hydroxylated α-cristobalite SiO2(101) (single silanols, 4.9 OH/nm²), band of the symmetric C-H stretch of CH3 bonded to O (3 modes per cell) at the reacting site before the step O-Hf(OMe)3* → O-HfH(OMe)2* + H2C=O (earlier: Hf(OMe)4 monomer binds at O-H and loses OMe as MeOH), 1.6 nm² cell by rev-vdW-DF2 (remark: such values missed their lab check in r2SCAN+rVV10) => intensity-weighted mean harmonic frequency 2906 cm^-1